compound	system	method	remark	ΔE_ads prior to reaction (< 0 when bound) [eV]	ΔE (separated reactants → separated products) [eV]	reaction energy from separated reactants to separated products at the most favorable site found [eV]	energy of the adsorbed products relative to the separated reactants [eV]	desorption energy E_des of the volatile product [eV]
OH-terminated SiO2(101) (α-cristobalite, single silanols, 4.9 OH nm⁻²)	etch step (*CH2)SiF(CH3)2 + H2O(g) → *CH3 + SiF(CH3)2(OH)(g) (H2O breaking the last Si-C back bond), 1.63 nm² slab model	r²SCAN+rVV10	not checked against measurements	-0.64	-0.60	-0.67	-1.28	0.67